Calculated properties

compound	case	functional	remark	result
clean TiN(100)	reaction [C7H8N]* + Ru(EtCp)2 → EtCp* + [C7H8N]Ru(EtCp) (Ru(EtCp)2 = bis(ethylcyclopentadienyl)ruthenium) at a full inhibitor layer of p-toluidine (bound by toluidine → C7H8N* + ½ H2; 5.6 per nm²), less one molecule per cell,, 1.78 nm² cell	optB88-vdW//r2SCAN+rVV10	not checked against measurements; a surface atom is drawn up, over an unknown barrier; an inhibitor lifts off the surface, over an unknown barrier; from a constrained structure, not a true saddle; its electronic state is in doubt	transition-state energy relative to the separated reactants 6.13 eV; E_TS − E_IS, with the adsorbed state as initial state (IS) 7.08 eV
pristine Cu(111)	reaction Ru(PhEt)(Et-chd) → Ru(PhEt)* + Et-chd* (Ru(PhEt)(Et-chd) = (1-ethyl-1,4-cyclohexadiene)(ethylbenzene)ruthenium) at a full inhibitor layer of acetylacetone (enol) (bound by Hacac → C5H7O2* + ½ H2; 2.7 per nm²), 1.48 nm² cell	optB88-vdW//r2SCAN+rVV10	not checked against measurements; a spectator ligand has slipped on or left its metal; an unconfirmed saddle; the inhibitors move aside, over an unknown barrier	transition-state energy relative to the separated reactants 1.61 eV; E_TS − E_IS, with the adsorbed state as initial state (IS) 2.57 eV; TS energy on the inhibited surface relative to that on the uninhibited surface, each at its best site 1.79 eV
amorphous HfO2 surface bearing 6.7 OH groups per nm²	reaction O-H* + ZnEt2 → O-ZnEt* + C2H6 (ZnEt2 = diethylzinc) at a full inhibitor layer of aniline (bound by aniline + OH* → C6H6N* + H2O; 4.2 per nm²), 1.19 nm² cell	rev-vdW-DF2//r2SCAN+rVV10	not checked against measurements; one patch of a glass that a learned potential made	transition-state energy relative to the separated reactants 0.92 eV; E_TS − E_IS, with the adsorbed state as initial state (IS) 1.39 eV; TS energy on the inhibited surface relative to that on the uninhibited surface, each at its best site 1.10 eV; reaction energy to the adsorbed products, relative to the separated reactants -0.87 eV; reaction energy between isolated reactants and isolated products -1.04 eV
pristine Ir(111)	reaction MoO2Cl2 → MoO2Cl* + Cl* at a full inhibitor layer of aniline (bound by aniline → aniline*; 1.3 per nm²), 1.59 nm² cell	rev-vdW-DF2//r2SCAN+rVV10	not checked against measurements	transition-state energy relative to the separated reactants -2.29 eV; TS energy on the inhibited surface relative to that on the uninhibited surface, each at its best site -0.47 eV; reaction energy to the adsorbed products, relative to the separated reactants -2.50 eV
wurtzite ZnO(0001) surface hydroxylated with 5.6 OH/nm² at bridging sites	reaction O-H* + Hf(NMe2)4 → O-Hf(NMe2)3* + HNMe2 (Hf(NMe2)4 = tetrakis(dimethylamido)hafnium) at a full inhibitor layer of aniline (bound by aniline + OH* → C6H6N* + H2O; 4.9 per nm²), less one molecule per cell,, 1.44 nm² cell	HSE06-D3(BJ)//r2SCAN+rVV10	not checked against measurements; from a constrained structure, not a true saddle; its electronic state is in doubt; the polar slab has an unscreened field	transition-state energy relative to the separated reactants 3.28 eV; E_TS − E_IS, with the adsorbed state as initial state (IS) 4.03 eV; TS energy on the inhibited surface relative to that on the uninhibited surface, each at its best site 6.35 eV
amorphous Al2O3 surface bearing 7.2 OH groups per nm²	reaction Mo(CO)6 → Mo(CO)5* + CO at a full inhibitor layer of trimethoxy(phenyl)silane (bound by SiPh(OMe)3 + H* → SiC8H11O2* + CH4O; 1.8 per nm²), 1.11 nm² cell	optB88-vdW//r2SCAN+rVV10	not checked against measurements; one patch of a glass that a learned potential made; the slab has a lower form	transition-state energy relative to the separated reactants 1.08 eV; E_TS − E_IS, with the adsorbed state as initial state (IS) 1.85 eV; reaction energy to the adsorbed products, relative to the separated reactants 1.08 eV; reaction energy between isolated reactants and isolated products 0.68 eV
amorphous Si3N4 with 4.3 NH2 and 4.3 NH per nm²	reaction N-[C6H12BO2]* + Ru(EtCp)2 → N-Ru(EtCp)* + [C6H12BO2]EtCp (Ru(EtCp)2 = bis(ethylcyclopentadienyl)ruthenium) at a full inhibitor layer of pinacolborane (bound by HBpin + H* → BC6H12O2* + H2; 1.7 per nm²), less one molecule per cell,, 1.16 nm² cell	HSE06-D3(BJ)//r2SCAN+rVV10	not checked against measurements; from a constrained structure, not a true saddle; its edge-sharing tetrahedra may be unusually reactive; one patch of a glass that a learned potential made; the slab has a lower form	transition-state energy relative to the separated reactants 5.27 eV; E_TS − E_IS, with the adsorbed state as initial state (IS) 6.52 eV
amorphous-like RuO2 layer on Ru(0001) with 3.8 surface OH per nm² (modelling Ru's native oxide)	reaction [C4H9S]* + MoCl5 → Cl* + [C4H9S]MoCl4 at a full inhibitor layer of butanethiol (bound by BuSH + OH* → C4H9S* + H2O; 3.8 per nm²), less one molecule per cell,, 1.57 nm² cell	rev-vdW-DF2//r2SCAN+rVV10	not checked against measurements; from a constrained structure, not a true saddle; its electronic state is in doubt; one patch of a glass that a learned potential made; the reference layer relaxed to a lower form	transition-state energy relative to the separated reactants -0.75 eV
pristine Ru(0001)	reaction Ru(EtCp)(dmpd) → C14H19Ru* + H* (by C-H scission; Ru(EtCp)(dmpd) = (2,4-dimethylpentadienyl)(ethylcyclopentadienyl)ruthenium) at a full inhibitor layer of ethanol (bound by EtOH → C2H5O* + ½ H2; 5.7 per nm²), 1.57 nm² cell	optB88-vdW//r2SCAN+rVV10	not checked against measurements; an unconfirmed saddle; the inhibitors move aside, over an unknown barrier	transition-state energy relative to the separated reactants 1.13 eV; E_TS − E_IS, with the adsorbed state as initial state (IS) 1.90 eV; TS energy on the inhibited surface relative to that on the uninhibited surface, each at its best site 2.18 eV
hexagonal La2O3(0001) surface with a hydroxyl density of 10.0 OH/nm²	reaction Ru(tmm)(CO)3 → Ru(tmm)(CO)2* + CO (Ru(tmm)(CO)3 = tricarbonyl(trimethylenemethane)ruthenium) at a full inhibitor layer of aniline (bound by aniline + OH* → C6H6N* + H2O; 3.3 per nm²), 1.20 nm² cell	optB88-vdW//r2SCAN+rVV10	not checked against measurements; from a constrained structure, not a true saddle; the slab has a lower form; the surface has many forms, and lower ones may exist	transition-state energy relative to the separated reactants 2.85 eV; E_TS − E_IS, with the adsorbed state as initial state (IS) 3.77 eV; TS energy on the inhibited surface relative to that on the uninhibited surface, each at its best site 2.19 eV
pristine W(110)	reaction Hf(NMe2)4 → C8H23HfN4* + H* (by C-H scission; Hf(NMe2)4 = tetrakis(dimethylamido)hafnium) at a full inhibitor layer of tris(dimethylamino)(methyl)silane (bound by SiMe(NMe2)3 → SiC5H15N2* + C2H6N*; 1.3 per nm²), less one molecule per cell,, 1.48 nm² cell	rev-vdW-DF2//r2SCAN+rVV10	not checked against measurements	transition-state energy relative to the separated reactants -1.31 eV; E_TS − E_IS, with the adsorbed state as initial state (IS) 0.34 eV; TS energy on the inhibited surface relative to that on the uninhibited surface, each at its best site 1.73 eV; reaction energy to the adsorbed products, relative to the separated reactants -2.19 eV
amorphous SiO2 with 4.1 OH per nm²	reaction O-[C5H10F3Si]* + MoO2Cl2 → O-MoOCl2(O[C5H10F3Si])* at a full inhibitor layer of (dimethylamino)dimethyl(3,3,3-trifluoropropyl)silane (bound by SiMe2(C2H4CF3)(NMe2) + H* → SiC5H10F3* + C2H7N; 2.1 per nm²), 1.45 nm² cell	rev-vdW-DF2//r2SCAN+rVV10	not checked against measurements; an unconfirmed saddle; one patch of a glass that a learned potential made; the slab has a lower form	transition-state energy relative to the separated reactants 1.53 eV; E_TS − E_IS, with the adsorbed state as initial state (IS) 1.97 eV
clean CoSi2(111) terminated by a Si-Co-Si trilayer	reaction [C6H6N]* + Ru(tmm)(CO)3 → [C6H6N]Ru(tmm)(CO)2* + CO (Ru(tmm)(CO)3 = tricarbonyl(trimethylenemethane)ruthenium) at a full inhibitor layer of aniline (bound by aniline → C6H6N* + H*; 3.6 per nm²), less one molecule per cell,, 1.10 nm² cell	r2SCAN+rVV10	not checked against measurements; a lower path may exist; from a constrained structure, not a true saddle	transition-state energy relative to the separated reactants 1.65 eV
pristine Rh(111)	reaction MoO2Cl2 → MoOCl2* + O* at a full inhibitor layer of butanethiol (bound by BuSH → C4H9S* + ½ H2; 7.0 per nm²), 0.99 nm² cell	optB88-vdW//r2SCAN+rVV10	not checked against measurements; an inhibitor lifts off the surface, over an unknown barrier; from a constrained structure, not a true saddle; includes a rearrangement of the surface; its electronic state is in doubt; r2SCAN+rVV10's magnetism here may be an artefact; the inhibitors move aside, over an unknown barrier	transition-state energy relative to the separated reactants 4.85 eV; E_TS − E_IS, with the adsorbed state as initial state (IS) 5.43 eV; TS energy on the inhibited surface relative to that on the uninhibited surface, each at its best site 5.90 eV
pristine Co(0001)	reaction Hf(NMe2)4 → C8H23HfN4* + H* (by C-H scission; Hf(NMe2)4 = tetrakis(dimethylamido)hafnium) at a full inhibitor layer of butylphosphonic acid (bound by BuPO3H2 → PC4H10O3* + ½ H2; 5.4 per nm²), less one molecule per cell,, 1.47 nm² cell	optB88-vdW//r2SCAN+rVV10	not checked against measurements; from a constrained structure, not a true saddle	transition-state energy relative to the separated reactants 3.40 eV; E_TS − E_IS, with the adsorbed state as initial state (IS) 4.36 eV
pristine Pt(111)	reaction HfCl4 → HfCl3* + Cl* at a full inhibitor layer of butylphosphonic acid (bound by BuPO3H2 → PC4H10O3* + ½ H2; 4.8 per nm²), 1.67 nm² cell	rev-vdW-DF2//r2SCAN+rVV10	not checked against measurements; from a constrained structure, not a true saddle; the inhibitors move aside, over an unknown barrier	transition-state energy relative to the separated reactants 1.72 eV; E_TS − E_IS, with the adsorbed state as initial state (IS) 2.44 eV; TS energy on the inhibited surface relative to that on the uninhibited surface, each at its best site 2.92 eV
native oxide of Co metal (wurtzite CoO(0001) model, 5.7 bridging OH groups per nm²)	reaction MoO2Cl2 → MoO2Cl* + Cl* at a full inhibitor layer of butylphosphonic acid (bound by BuPO3H2 → PC4H10O3* + H*; 2.8 per nm²), 1.40 nm² cell	r2SCAN+rVV10	not checked against measurements	transition-state energy relative to the separated reactants -0.01 eV; E_TS − E_IS, with the adsorbed state as initial state (IS) 1.13 eV; TS energy on the inhibited surface relative to that on the uninhibited surface, each at its best site 2.47 eV; reaction energy to the adsorbed products, relative to the separated reactants -0.83 eV
amorphous MoO3 with 4.1 × 10¹⁴ OH/cm² (model of Mo native oxide)	reaction [C4H9O3P]H* + Ru(EtCp)2 → [C4H9O3P]Ru(EtCp)* + EtCpH (Ru(EtCp)2 = bis(ethylcyclopentadienyl)ruthenium) at a full inhibitor layer of butylphosphonic acid (bound by BuPO3H2 + OH* → PC4H10O3* + H2O; 3.4 per nm²), 1.46 nm² cell	optB88-vdW//r2SCAN+rVV10	not checked against measurements; its electronic state is in doubt; may be too low, as electrons probably enter the slab's coarsely sampled conduction band; one patch of a glass that a learned potential made	transition-state energy relative to the separated reactants 1.31 eV; E_TS − E_IS, with the adsorbed state as initial state (IS) 2.37 eV; reaction energy between isolated reactants and isolated products 1.85 eV
AlN(0001), with NH2 on three in four of the top Al atoms and NH3 on the rest, carrying the product of N-H* + Ru(cymene)(chd) → N-Ru(cymene)(chd·H)*	reaction Ru(cymene)(chd·H)* + H2 → RuH(cymene)* + chd·H2, 1.00 nm² cell	r2SCAN+rVV10	not checked against measurements; a higher saddle may lie on the way; a lower path may exist; the polar slab has an unscreened field; the precursor's own reaction is doubtful	transition-state energy relative to the separated reactants 1.13 eV; largest on-path barrier, referenced to a local minimum along the path 0.26 eV
O-Ru(C5H5)*-bearing amorphous Ta2O5 (4.7 OH per nm²) from O-H* + Ru(C5H5)2 → O-Ru(C5H5)* + C5H6	reaction Ru(C5H5)* + H2 → RuH(C5H5)* + H* (with that H on an atom that held the fragment), 1.27 nm² cell	ωB97M-V//r2SCAN+rVV10	not checked against measurements; one patch of a glass that a learned potential made; the slab has a lower form	transition-state energy relative to the separated reactants 0.78 eV; reaction energy to the adsorbed products, relative to the separated reactants -0.03 eV
Si(100)-2×1 fully covered by H–Si–Si–NH2 dimers with the same orientation along the row	reaction [C4H9S]* + HfCl4 → Cl* + [C4H9S]HfCl3 at a full inhibitor layer of butanethiol (bound by BuSH + NH2* → C4H9S* + NH3; 3.4 per nm²), less one molecule per cell,, 1.18 nm² cell	HSE06-D3(BJ)//r2SCAN+rVV10	not checked against measurements; an unconfirmed saddle	transition-state energy relative to the separated reactants -0.34 eV; E_TS − E_IS, with the adsorbed state as initial state (IS) 1.34 eV